We ran HSE06 ΔSCF on r²SCAN+rVV10 geometries on a surface N atom (bonded to 3 Al, and to Si of the adsorbate; 0.2 Å above the adsorbate-free surface's top heavy atom) beside intact adsorbed SiH3(NMe2) on bare AlN(10-10) (coverage 1.08 per nm²) (remark: its lab check passed, but had no case like this; at best metastable, as a reacted form is lower) and found that its N 1s binding energy (referenced to the vacuum level of the adsorbate-free surface, calibrated to one measured line) is 402.23 eV and its N 1s relative binding energy (substrate line set to zero) is 1.11 eV.